Simulation summary

Ca$_{4}$ScSn$_{3}$ (space group I4/mcm) / r²SCAN / L* 75 / a* coordinate in CIELAB color space -3 / yellowness (b*) 2 / C* value in CIELAB color space 4